Computed values

PBEsol run on wurtzite LiI finished: magnetic moment per atom = 0.00 Bohr magnetons per atom
r2SCAN run on hexagonal CsHg(CO3)F (P-6) finished: ε_∞ (r2SCAN) = 3.04